We ran PET-OMat-S (machine-learned potential) on tetragonal Ti₅Ta₄Co (P4/mmm, tetragonal) and found that its elastic constant C11 is 160.9 GPa, its elastic constant C12 is 167.1 GPa, its elastic constant C13 is 119.5 GPa, its elastic constant C33 is 137.1 GPa and its elastic constant C44 is 48.70 GPa. When CdMnAu2 (Fm-3m) is calculated with SevenNet-l3i5 (machine-learned potential), the elastic constant C11 is 102.3 GPa, the elastic constant C12 is 103.5 GPa and the elastic constant C44 is 22.67 GPa. When rhombohedral AISe (R3̄m, rhombohedral) is calculated with HSE06, the elastic constant C11 is 106.7 GPa, the elastic constant C12 is 45.99 GPa, the elastic constant C13 is 42.81 GPa, the elastic constant C33 is 86.45 GPa and the elastic constant C44 is -38.23 GPa. We ran PET-OMat-S (machine-learned potential) on PdPt6 (R-3m) and found that its elastic constant C11 is 348.0 GPa, its elastic constant C12 is 190.9 GPa, its elastic constant C13 is 131.6 GPa, its elastic constant C33 is 409.2 GPa and its elastic constant C44 is 19.44 GPa. When tetragonal VIr (P4/mmm, tetragonal) (on the lattice of VCu) is calculated with MACE-MPA-0 (machine-learned potential), the elastic constant C11 is 796.8 GPa, the elastic constant C12 is 289.2 GPa, the elastic constant C13 is 264.8 GPa, the elastic constant C33 is 409.1 GPa and the elastic constant C44 is 125.3 GPa. When rhombohedral PdInSn (R3m, rhombohedral) is calculated with SevenNet-0 (machine-learned potential), the elastic constant C11 is 42.26 GPa, the elastic constant C12 is 54.90 GPa, the elastic constant C13 is 56.92 GPa, the elastic constant C33 is 110.3 GPa and the elastic constant C44 is -3.54 GPa. When rhombohedral Sr₂IrNi (R3m, rhombohedral) is calculated with PET-OMat-S (machine-learned potential), the elastic constant C11 is 94.31 GPa, the elastic constant C12 is 36.75 GPa, the elastic constant C13 is 0.12 GPa, the elastic constant C33 is 0.04 GPa and the elastic constant C44 is 0.00 GPa. When rhombohedral calcium monotelluride (R3̄m, rhombohedral) is calculated with r2SCAN+D3(BJ) (remark: doubtful: the cell is unstable against strain in DFT), the elastic constant C11 is 42.55 GPa, the elastic constant C12 is 38.38 GPa, the elastic constant C13 is 0.78 GPa, the elastic constant C33 is 12.10 GPa and the elastic constant C44 is -2.96 GPa. When Ag6Sn (R-3m) is calculated with GFN1-xTB (tight binding), the elastic constant C11 is 174.4 GPa, the elastic constant C12 is 111.1 GPa, the elastic constant C13 is 88.66 GPa, the elastic constant C33 is 193.1 GPa and the elastic constant C44 is 4.01 GPa. When rhombohedral Co₂Pt₅Ni₃Si₅ (R3m, rhombohedral) is calculated with PET-OMat-S (machine-learned potential), the elastic constant C11 is 176.5 GPa, the elastic constant C12 is 164.6 GPa, the elastic constant C13 is 146.3 GPa, the elastic constant C33 is 187.6 GPa and the elastic constant C44 is 29.47 GPa. When rhombohedral MgSn₃C₄N₈ (R3̄m, rhombohedral) (on the lattice of MgZn3C4N8) is calculated with HSE06, the elastic constant C11 is 137.1 GPa, the elastic constant C12 is 163.4 GPa, the elastic constant C13 is 233.1 GPa, the elastic constant C33 is 456.6 GPa and the elastic constant C44 is -23.47 GPa. We ran HSE06 on cubic LaHf (Pm3̄m, cubic) and found that its elastic constant C11 is 28.60 GPa, its elastic constant C12 is 61.25 GPa and its elastic constant C44 is 42.19 GPa.